Computed values

Within r2SCAN meta-GGA, ordered W₀.₈Mo₀.₂ (R-3m) is found to have a mean specific surface energy of the Wulff polyhedron of 3.54 J/m2, a surface area fraction of the dominant form on the equilibrium crystal shape of 23.1 %, a degree of flatness of the equilibrium particle shape of 1, a particle elongation (Gibbs–Wulff construction) of 1, a Wadell sphericity of the Wulff polyhedron of 0.96 and a formation energy at a particle size of 5 nm of 0.436 eV atom⁻¹. Within r2SCAN meta-GGA, Sc₃Sb₂S (Immm) (face: (0 0 1)) is found to have a mean specific surface energy of the Wulff polyhedron of 0.52 J/m2, a surface area fraction of the dominant form on the equilibrium crystal shape of 67 %, a degree of flatness of the equilibrium particle shape of 1.017, a particle elongation (Gibbs–Wulff construction) of 1.01, a Wadell sphericity of the Wulff polyhedron of 0.81 and a formation energy at a particle size of 5 nm of -1.281 eV atom⁻¹. Within r2SCAN meta-GGA, GdZrNi₂As₂ (P-3m1) is found to have a mean specific surface energy of the Wulff polyhedron of 1.408 J/m2, a degree of flatness of the equilibrium particle shape of 1.02, a particle elongation (Gibbs–Wulff construction) of 1, a Wadell sphericity of the Wulff polyhedron of 0.96 and a formation energy at a particle size of 5 nm of -0.856 eV atom⁻¹. TiAsTe (Immm) was studied in r2SCAN meta-GGA, where its mean specific surface energy of the Wulff polyhedron equals 0.47 J/m2, its surface area fraction of the dominant form on the equilibrium crystal shape equals 73 %, its degree of flatness of the equilibrium particle shape equals 1.97, its particle elongation (Gibbs–Wulff construction) equals 1.44, its Wadell sphericity of the Wulff polyhedron equals 0.75 and its formation energy at a particle size of 5 nm equals -0.661 eV atom⁻¹. CuCd4Se5 (I-4m2) (face: (1 1 10)) was studied in r2SCAN+rVV10, where its mean specific surface energy of the Wulff polyhedron equals 0.469 J/m2, its surface area fraction of the dominant form on the equilibrium crystal shape equals 62 %, its degree of flatness of the equilibrium particle shape equals 1, its particle elongation (Gibbs–Wulff construction) equals 1.02, its Wadell sphericity of the Wulff polyhedron equals 0.91 and its formation energy at a particle size of 5 nm equals -0.472 eV atom⁻¹. Within r2SCAN meta-GGA, Sc₅Rh₂ (P6₃/mmc) is found to have a mean specific surface energy of the Wulff polyhedron of 1.303 J/m2, a degree of flatness of the equilibrium particle shape of 1.02, a particle elongation (Gibbs–Wulff construction) of 1, a Wadell sphericity of the Wulff polyhedron of 0.98 and a formation energy at a particle size of 5 nm of -0.405 eV atom⁻¹. Within r2SCAN meta-GGA, Fe₂Co₃Al (P-3m1) is found to have a mean specific surface energy of the Wulff polyhedron of 2.724 J/m2, a degree of flatness of the equilibrium particle shape of 1.02, a particle elongation (Gibbs–Wulff construction) of 1, a Wadell sphericity of the Wulff polyhedron of 0.95 and a formation energy at a particle size of 5 nm of -0.093 eV atom⁻¹. ZrTaN (P4/nmm) was studied in DFT (PBEsol), where its mean specific surface energy of the Wulff polyhedron equals 2.20 J/m2, its surface area fraction of the dominant form on the equilibrium crystal shape equals 38 %, its degree of flatness of the equilibrium particle shape equals 1.097, its particle elongation (Gibbs–Wulff construction) equals 1, its Wadell sphericity of the Wulff polyhedron equals 0.87 and its formation energy at a particle size of 5 nm equals -0.992 eV atom⁻¹. Within r2SCAN meta-GGA, Zr₃AlC₂ MAX phase is found to have a mean specific surface energy of the Wulff polyhedron of 2.02 J/m2, a surface area fraction of the dominant form on the equilibrium crystal shape of 49 %, a degree of flatness of the equilibrium particle shape of 1, a particle elongation (Gibbs–Wulff construction) of 1.07, a Wadell sphericity of the Wulff polyhedron of 0.93 and a formation energy at a particle size of 5 nm of -0.593 eV atom⁻¹. ordered Hf₁.₅Ti₀.₅N (Pm) was studied in r2SCAN meta-GGA, where its mean specific surface energy of the Wulff polyhedron equals 2.236 J/m2, its surface area fraction of the dominant form on the equilibrium crystal shape equals 27 %, its degree of flatness of the equilibrium particle shape equals 1.07, its particle elongation (Gibbs–Wulff construction) equals 1, its Wadell sphericity of the Wulff polyhedron equals 0.94 and its formation energy at a particle size of 5 nm equals -1.094 eV atom⁻¹. MgFeIr (P4/nmm) was studied in r2SCAN meta-GGA, where its mean specific surface energy of the Wulff polyhedron equals 1.16 J/m2, its surface area fraction of the dominant form on the equilibrium crystal shape equals 56 %, its degree of flatness of the equilibrium particle shape equals 2.816, its particle elongation (Gibbs–Wulff construction) equals 1, its Wadell sphericity of the Wulff polyhedron equals 0.78 and its formation energy at a particle size of 5 nm equals -0.076 eV atom⁻¹. Within r2SCAN meta-GGA, Ca₃Si₄ (Immm) is found to have a mean specific surface energy of the Wulff polyhedron of 0.618 J/m2, a surface area fraction of the dominant form on the equilibrium crystal shape of 74 %, a degree of flatness of the equilibrium particle shape of 1.02, a particle elongation (Gibbs–Wulff construction) of 1.15, a Wadell sphericity of the Wulff polyhedron of 0.88 and a formation energy at a particle size of 5 nm of -0.390 eV atom⁻¹. TiVO₃ (R-3) was studied in r2SCAN meta-GGA, where its mean specific surface energy of the Wulff polyhedron equals 1.472 J/m2, its surface area fraction of the dominant form on the equilibrium crystal shape equals 45 %, its degree of flatness of the equilibrium particle shape equals 1.11, its particle elongation (Gibbs–Wulff construction) equals 1, its Wadell sphericity of the Wulff polyhedron equals 0.94 and its formation energy at a particle size of 5 nm equals -2.868 eV atom⁻¹. Within r2SCAN meta-GGA, CuNbO₃F (P-1) is found to have a mean specific surface energy of the Wulff polyhedron of 0.64 J/m2, a surface area fraction of the dominant form on the equilibrium crystal shape of 25 %, a degree of flatness of the equilibrium particle shape of 1.354, a particle elongation (Gibbs–Wulff construction) of 1.31, a Wadell sphericity of the Wulff polyhedron of 0.87 and a formation energy at a particle size of 5 nm of -2.201 eV atom⁻¹. Within r2SCAN+rVV10, Rh2AgZn3 (P4/mmm) is found to have a mean specific surface energy of the Wulff polyhedron of 1.827 J/m2, a surface area fraction of the dominant form on the equilibrium crystal shape of 23 %, a degree of flatness of the equilibrium particle shape of 1.28, a particle elongation (Gibbs–Wulff construction) of 1, a Wadell sphericity of the Wulff polyhedron of 0.94 and a formation energy at a particle size of 5 nm of -0.152 eV atom⁻¹. Zr4CN3 (C2/m) was studied in r2SCAN meta-GGA, where its mean specific surface energy of the Wulff polyhedron equals 1.64 J/m2, its degree of flatness of the equilibrium particle shape equals 1.005, its particle elongation (Gibbs–Wulff construction) equals 1.01, its Wadell sphericity of the Wulff polyhedron equals 0.81 and its formation energy at a particle size of 5 nm equals -1.557 eV atom⁻¹.